Task: estimate the r2SCAN+rVV10 result for Sn4As3 (R-3m, rhombohedral).
Answer: shear modulus 37 GPa and Young modulus 91 GPa